DFT results

| Formula | Space group | Theory | Remark | Excess enthalpy over a mechanical mixture of R$\bar{3}$m Pt$_{4}$Ag and R$\bar{3}$m Pt$_{4}$Au [meV/atom] |
|---|---|---|---|---|
| Pt$_{8}$AgAu | No. 10 | LDA (VWN) | doubtful: it includes the strain energy of another functional's geometry | -6.031 |